At the PET-OMat-S (machine-learned potential) level, Sr5Se2S2Te (No. 71) shows a lowest optical phonon frequency at Γ (imaginary shown as negative) of 56.17 cm^-1.

According to PET-MAD-S 1.6 (machine-learned potential), Sn6N6TeS2 (P-31m) has a lowest optical phonon frequency at Γ (imaginary shown as negative) of -151.9 cm^-1.

According to rVV10, C8H18N2O4 (No. 12) has a lowest optical phonon frequency at Γ (imaginary shown as negative) of -109.6 cm^-1.

At the r2SCAN+D3(BJ) level, C5H4N2O3S2 (No. 2) (pressurized to 1 GPa) shows a lowest optical phonon frequency at Γ (imaginary shown as negative) of 69.64 cm^-1.